Calculated properties

According to DFT-r2SCAN, orthorhombic SrNi2In5 (Immm, #71) has a formation energy of -0.3 eV atom⁻¹.
At the DFT-r2SCAN level, Ca5V3O12Cl (P63/m) shows a calculated direct band gap of 4.31 eV.
At the r2SCAN+rVV10 level, C18H18Eu2N2O22 (P-1) shows a C45 of 7.9 GPa, a C46 of -4.6 GPa and a C56 of -0.8 GPa.
At the r2SCAN+rVV10 level, orthorhombic K2CaCdBi2 (Ibam, #72) shows an average QTAIM charge of K of 0.75 e, an average QTAIM charge of Ca of 1.33 e, an average QTAIM charge of Cd of 0.14 e and an average QTAIM charge of Bi of -1.49 e.
According to DFT-r2SCAN, tetragonal Mg8RhIn5 (I-4, #82) has an unscreened Drude plasma energy of 4.09 eV, an energy of the lowest-lying plasmon of 11.14 eV, a plasmonic FOM (−Re ε/Im ε) at 633 nm of 1.2, a solar absorptance at zero transmittance of 19 %, a visible light transmittance of a 10 nm film of 18 % and a hyperbolic bandwidth of 0.00 eV.
At the DFT-r2SCAN level, monoclinic Nb6C5 shows a Bader volume averaged over Nb sites of 12.7 Å³ and a Bader volume averaged over C sites of 11.7 Å³.
According to DFT-HSE06, monoclinic Cs2PaPu2Se6 (C2/m, #12) has a calculated VBM–CBM gap of 2.2 eV.
According to DFT-r2SCAN, tetragonal La5In2Sn (I4/mcm, #140) has a volume magnetization μ_0M of 0.013 T and a spin polarisation P(E_F) of 6 %.
At the DFT-r2SCAN level, orthorhombic YbCmS3 (Cmcm, #63) shows a total magnetization of 6.07 μB per formula unit, a volume magnetization μ_0M of 0.62 T and a spin polarisation P(E_F) of 79 %.
At the DFT-r2SCAN level, orthorhombic Y3Cu2Ga9 (Immm, #71) shows an ε″ (interband, 3 eV) of 20 and an ε″ (interband, 5 eV) of 7.9.
According to r2SCAN+rVV10, Cs3Ce3PuSe8 (R-3m) has a transport spin polarization of 100 %.
According to r2SCAN + SOC, monoclinic PbAuF5 (C2/c, #15) has a spin-splitting energy ΔE (VB) of 0.00 meV, a valence-band spin-splitting coefficient α of 0.00 eV Å, a magnitude of the conduction-band spin splitting of 0.00 meV and a conduction band spin splitting parameter α_c of 0.00 eV Å.
At the DFT-r2SCAN level, tetragonal TaNiIr2 (P4/mmm, #123) shows an ε″ (interband, 3 eV) of 28 and an ε″ (interband, 5 eV) of 11.
At the DFT-r2SCAN level, orthorhombic LiAcVN3 (Cmcm, #63) shows a per-atom electron population of the occupied Ac(6d) states of 1.3, an occupied Ac 6d band centre relative to the VBM of -2.97 eV, a per-atom electron population of the occupied Ac(5f) states of 0.4, an occupied Ac 5f band centre relative to the VBM of -2.44 eV, a per-atom electron population of the occupied V(3d) states of 3.1 and an occupied V 3d band centre relative to the VBM of -3.51 eV.
According to r2SCAN+rVV10, triclinic C9H7FO (P-1, #2) has an electron effective mass m* of 4.00 m₀.
According to DFT-r2SCAN, cubic La3Fe4Si4 (I-43m, #217) has a lanthanum 5d density of states at the Fermi energy per eV per lanthanum atom of 0.46, a lanthanum 4f density of states at the Fermi energy per eV per lanthanum atom of 0.13, an iron 3d density of states at the Fermi energy per eV per iron atom of 1.71 and a silicon 3p density of states at the Fermi energy per eV per silicon atom of 0.23.